Computed values

[r²SCAN] interstitial H in amorphous In-Ga oxide (In:Ga = 1:1), 32 sampled sites that can trap electrons, Fermi level at the conduction band minimum (remark: a learned potential made the glass): share of sites most stable in charge state +1 = 100 %
[HISS] interstitial hydrogen in amorphous gallium zinc oxide (Ga:Zn = 1:5), Fermi level at the conduction band minimum (CBM), statistics over 28 possible electron trap sites (remark: a learned potential made the glass): share of sites most stable in charge state +1 = 86 %, share of sites most stable in charge state -1 = 14 %
[r²SCAN] O vacancy holding one H in amorphous In-Zn oxide (In:Zn = 1:3), Fermi level at the conduction band minimum (CBM), statistics over 21 possible electron trap sites (remark: a learned potential made the glass; not checked against measurements): share of sites most stable in charge state +1 = 100 %
[r²SCAN] H_O (one H on an O site) in amorphous In-Ga-Zn oxide with In:Ga:Zn = 1:1:4, Fermi level at the conduction band minimum (CBM), statistics over 18 possible electron trap sites (remark: a learned potential made the glass; not checked against measurements): share of sites most stable in charge state +1 = 100 %